Calculated properties

[HSE06] NbIrCo4 (F-43m), neutral iridium-on-cobalt antisite (Ir_Co), 24-atom simulation cell (remark: doubtful: the run may have ended in a false, metastable or unconverged electronic or spin state): density of states N(E) averaged over approximately EF ± 0.4 eV = 0.314 states/eV per atom, spin polarization near the Fermi level = -8.63 %, total spin magnetic moment of the cell = 29.66 Bohr magnetons, maximum site-projected spin moment = 2.128 Bohr magnetons
[PBEsol] TiNb3Mo4 (Pmmm), hafnium substituting for niobium (Hf_Nb) (site 1 of 2), with 16.7% hafnium (remark: doubtful): density of states N(E) averaged over approximately EF ± 0.4 eV = 0.987 states/eV per atom
[BEEF-vdW] AuAs2OF11 (P1), dopant pair: middle: density of states N(E) averaged over approximately EF ± 0.4 eV = 0.038 states/eV per atom
[PBEsol] ScNi4Ga (F-43m), gold substituting for nickel (Au_Ni), 1 of 16 replaced: density of states N(E) averaged over approximately EF ± 0.4 eV = 0.772 states/eV per atom